Within r2SCAN+D4, monoclinic ordered P₂Se₀.₅S₂.₅ [Cm, No. 8] (remark: doubtful: the cell and its end members may not have kept one structure) is found to have an enthalpy of mixing ΔH_mix from the C2/m end members P₂Se₃ and P₂S₃ of 5.775 meV per atom.